Calculated properties

H-terminated Si(100)-(2×1) with one H per dimer atom, reaction Si-H* + GaEt3 → Si-GaEt2* + C2H6 (ligand exchange on a hydrogen-ended surface), 1.18 nm² supercell | HSE06-D3(BJ)//r²SCAN+rVV10 with a ωB97M-V cluster correction (remark: not checked against measurements) | activation energy from the adsorbed state: 1.22 eV | ΔE_TS (vs. separated reactants): 0.50 eV | E(TS) − E(adsorbed products): 1.86 eV | overall barrier for reaction and desorption, taken as the largest uphill energy difference from any earlier to any later state: 1.22 eV
methylated amorphous SiO2 (a model of SiOCH), with 2.8 Si-CH3 and 1.4 OH per nm², reaction Ru(cymene)(chd) → Ru(cymene)* + chd (Ru(cymene)(chd) = (1,3-cyclohexadiene)(p-cymene)ruthenium), 1.45 nm² cell | rev-vdW-DF2//r²SCAN+rVV10 (remark: r2SCAN+rVV10 missed its lab check on barriers; a higher saddle may lie on the way; a lower path may exist; one patch of a glass that a learned potential made; the slab may have a lower form) | activation barrier from the adsorbed state: 3.59 eV | saddle-point energy relative to the isolated reactants: 2.80 eV